DFT results

According to vdW-DF2, CaPtAs(110) (space group Pmc2_1) (7.8 Å thin film) (remark: doubtful: it includes the strain energy of another functional's geometry) has a γ_surf of 1.1 J m⁻².
At the r²SCAN level, IrNi(100) (space group I4_1/amd) (5.4 Å thin film) shows a γ_surf of 2.9 J m⁻².
According to WC, the (0001) surface of Pd3Zn2Al2 (space group R-3m) (20.4 Å film) (remark: doubtful: it includes the strain energy of another functional's geometry) has a γ_surf of 1.5 J m⁻².
At the r²SCAN+SOC level, the (001) surface of SrGa2Al (space group Pnma) (11.4 Å film) (remark: doubtful: it includes the strain energy of another functional's geometry) shows a γ_surf of 0.9 J m⁻².
At the PET-MAD-S 1.6 (machine-learned potential) level, La5YAg4(110) (space group P4/mmm) (7.9 Å thin film) shows a γ_surf of 0.8 J m⁻².
At the HSE level, RuAsSe(001) (space group P2_1) (8.5 Å thin film) (remark: doubtful: it includes the strain energy of another functional's geometry) shows a γ_surf of 1.1 J m⁻².
According to r²SCAN, BaPd2GeAs(100) (space group I4/mmm) (4.4 Å thin film) has a γ_surf of 1.0 J m⁻².
According to AM05, the (010) surface of Cu2CdGeSSe3 (space group Cm) (4.0 Å film) (remark: doubtful: it includes the strain energy of another functional's geometry) has a γ_surf of 0.4 J m⁻².
According to SevenNet-0 (machine-learned potential), MnCo4(110) (space group I4/m) (11.6 Å thin film) has a γ_surf of 2.0 J m⁻².
According to HSE, Fe2Ir3Zn(110) (space group P4/mmm) (7.6 Å thin film) (remark: doubtful: it includes the strain energy of another functional's geometry) has a γ_surf of 2.3 J m⁻².
At the GGA-PBEsol level, Ti2AlO5(001) (space group Cmcm) (14.5 Å thin film) shows a γ_surf of 1.6 J m⁻².
At the GGA-PBEsol level, PtCu3(0001) (space group P6_3/mmc) (6.3 Å thin film) shows a γ_surf of 1.7 J m⁻².